* (2×1) Si(001) with H termination everywhere else, band of the symmetric stretch of H bonded to B and Si (mixed with the antisymmetric stretch of H bonded to B and Si; one mode per cell) at the reacting site after the step B2H6(g) → BH3* + BH3(g) (at the two atoms of one dimer (bare Si and bare Si)), slab model with a cell area of 2.4 nm²: r2SCAN+rVV10 (remark: not checked against measurements; the product may have lower forms) absolute IR intensity A per cell (E-field perpendicular to the surface) 5.2 km/mol
* monoclinic HfO2 in P21/c, Sr on Hf's site next to interstitial Cu, charge +2, spin 1/2, about C1 symmetry, nucleus: Hf with 7 O at 2.01 to 2.33 Å, 2.08 Å from the atom with the most spin: r2SCAN on HSE06 geometries (remark: the isotropic part lacks core polarization) isotropic component of the ¹⁷⁷Hf hyperfine tensor -24.5 MHz, axial part (A∥ − A_iso)/2 of the ¹⁷⁷Hf hyperfine tensor -0.78 MHz